According to r2SCAN+rVV10, orthorhombic Ag<sub>2</sub>SO<sub>4</sub>(011)/cubic CoCr<sub>2</sub>O<sub>4</sub>(110) has a work of separation of 1.55 J/m², a shortest distance across of 2.03 Å and an interface dipole of -0.458 eV.
At the r2SCAN+rVV10 level, orthorhombic GeS(100)/orthorhombic AlTaO<sub>4</sub>(001) shows a work of separation of 0.341 J/m², a shortest distance across of 2.92 Å and an interface dipole of 0.0631 eV.
According to r2SCAN+rVV10, rhombohedral Sr<sub>3</sub>V<sub>2</sub>O<sub>8</sub>(01-12)/cubic Si(110) has a work of separation of 1.36 J/m², a shortest distance across of 1.75 Å and an interface dipole of -2.25 eV.
According to r2SCAN+rVV10, rhombohedral ScAlCO(01-12)/hexagonal GaN(10-10) has a work of separation of 1.50 J/m², a shortest distance across of 1.89 Å and an interface dipole of -0.628 eV.